Calculated properties

Within PBEsol, a (001)-oriented film of ZnPdYb (~8 Å thick, outermost Yb replaced by Ce) is found to have a work function of 2.82 eV. Hf4CN (space group Cmmm) was studied in PBEsol, where its density of states within about 0.2 eV of the Fermi level equals 0.480 states/eV per atom. The (001) surface of CaIn3Bi2 (space group C2/c) (13.2 Å film) was studied in HISS, where its density of states within about 0.2 eV of the Fermi level equals 0.250 states/eV per atom. Within HSE06+D3(BJ), a 2D sheet of Sn2NbS4Se2 (space group C2/m) (2 ML) (remark: doubtful) is found to have a work function of 5.65 eV.